{"formula": "interstitial O near the interface of amorphous ZrO2 on amorphous Al2O3", "case": "2.7 Å into the amorphous ZrO2 from interface 1, bonded to 1 Al + 1 O at charge +2, bonded to 3 Al at charge -2", "xc": "TASK", "remark": "one site in one model; shallow levels aren't counted; includes a wider rearrangement of the stack; the defect moves or rebonds away from this site; its depth differs with its charge", "thermodynamically stable charge state with E_F at the valence band maximum of amorphous ZrO2 [e]": 1, "stable defect charge for the Fermi level at the bottom of the conduction band of amorphous ZrO2 [e]": -2}
{"formula": "V_O + 2 H near the a-ZrO2/a-SiO2 interface", "case": "0.3 Å into the amorphous ZrO2 from interface 1", "xc": "r2SCAN meta-GGA", "remark": "one site in one model; shallow levels aren't counted; the passivant doesn't stay bonded at the defect; a nearby site is lower; a lower state of another sort isn't counted", "thermodynamically stable charge state with E_F at the valence band maximum of amorphous ZrO2 [e]": 4, "stable defect charge for the Fermi level at the bottom of the conduction band of amorphous ZrO2 [e]": -2}